DFT results

Within DFT-PBEsol, Cr2Fe5 (I4/mmm) is found to have a lowest optical phonon at the zone centre (negative if imaginary) of -70.52 cm⁻¹.
Within DFT-PBEsol, AgInSTe (Cc) is found to have a lowest optical phonon at the zone centre (negative if imaginary) of 31.32 cm⁻¹.
Ca2VIr3 (P63/mmc) was studied in DFT-PBEsol, where its lowest optical phonon at the zone centre (negative if imaginary) equals 72.17 cm⁻¹.
Within MEAM (force field), V4Pd (Fmmm) is found to have a lowest optical phonon at the zone centre (negative if imaginary) of 79.18 cm⁻¹.
Within MACE-MPA-0 (machine-learned potential), V2CoNi2Si4 (P3m1) is found to have a lowest optical phonon at the zone centre (negative if imaginary) of 98.38 cm⁻¹.
Within DFT-PBEsol, Hf6Fe5Ni (Immm) is found to have a lowest optical phonon at the zone centre (negative if imaginary) of 80.42 cm⁻¹.
Within DFT-PBEsol, TiRh2Al (I4/mmm) is found to have a lowest optical phonon at the zone centre (negative if imaginary) of 146.8 cm⁻¹.
Within DFT-r2SCAN, WNi2 (P6/mmm) is found to have a lowest optical phonon at the zone centre (negative if imaginary) of 98.28 cm⁻¹.
Within MACE-MPA-0 (machine-learned potential), K6O2Se (P-31m) is found to have a lowest optical phonon at the zone centre (negative if imaginary) of 38.33 cm⁻¹.
Within MACE-MPA-0 (machine-learned potential), Ti3Mo2Co (P4/mmm) is found to have a lowest optical phonon at the zone centre (negative if imaginary) of 53.68 cm⁻¹.
Mg2Cd3SSe4 (R3m) was studied in PET-MAD-S 1.6 (machine-learned potential), where its lowest optical phonon at the zone centre (negative if imaginary) equals 26.62 cm⁻¹.
Within PET-OMAD-S (machine-learned potential), SrInSn4 (Immm) is found to have a lowest optical phonon at the zone centre (negative if imaginary) of 48.48 cm⁻¹.
BaO4 (C2/c) was studied in SevenNet-0 (machine-learned potential) (remark: doubtful: it relaxed to a cell whose proportions differ from the given one's by over 8%), where its lowest optical phonon at the zone centre (negative if imaginary) equals 36.60 cm⁻¹.
Within SevenNet-0 (machine-learned potential), V3C (Pnma) is found to have a lowest optical phonon at the zone centre (negative if imaginary) of 88.35 cm⁻¹.
Ta3C2 (R-3c) was studied in DFT-PBEsol, where its lowest optical phonon at the zone centre (negative if imaginary) equals 121.7 cm⁻¹.
NaFeO6I (P312) was studied in PET-OMat-S (machine-learned potential), where its lowest optical phonon at the zone centre (negative if imaginary) equals 116.8 cm⁻¹.